With DFT-PBE, we obtain for Sn₂CoFe₅ (Amm2, orthorhombic) a D_calc of 8.62 g/cc, a formation energy with respect to competing phases of 80 meV per atom, an E_coh of 4.43 eV atom⁻¹ and a Fermi-level density of states of 0.81 per eV per atom.
Calculations on Sn₅Li₂ (P4/mbm, tetragonal) with DFT-PBE yield a ΔH_f of -0.2 eV atom⁻¹.
Calculations on VCu₂TlO₄ (P4̄2₁c, tetragonal) with DFT-r2SCAN yield a calculated energy gap of 2.0 eV.
Calculations on CrLi₂Cl₄ (Cmce, orthorhombic) with r²SCAN+U (remark: the magnetic order is undecided) yield a magnetic moment per atom of 0.6 μB/atom.
With r²SCAN+U, we obtain for MnSrCl₅ (Pmmm, orthorhombic) a ΔH_f of -1.8 eV atom⁻¹.
Calculations on CsSbXeCl₆ (F4̄3m, cubic) with DFT-r2SCAN yield an atomic volume of 45 Å³/atom.
With r²SCAN+rVV10, we obtain for strontium fluorotitanate (SrTiF₆) (R3̄, rhombohedral) a ΔH_f of -3.9 eV atom⁻¹.
Calculations on CsPbO₄C (Cm, monoclinic) with DFT-r2SCAN yield an atomic volume of 18 Å³/atom.
Calculations on ThPb₂O₄ (P4/nmm, tetragonal) with r²SCAN+rVV10 (remark: without LO-TO splitting) yield a highest optical phonon frequency at Γ of 572 cm⁻¹.
Calculations on RhTaO4 (Imma) with DFT-r2SCAN yield a ΔH_f of -2.2 eV atom⁻¹.
With DFT-r2SCAN, we obtain for Ir₂GdGe₂ (P4/nmm, tetragonal) a shear modulus of elasticity of 54 GPa and a Young's modulus E of 146 GPa.
Calculations on FeHfAs (Pnma, orthorhombic) (no spin) with DFT-r2SCAN yield a calculated energy gap of 0.0 eV.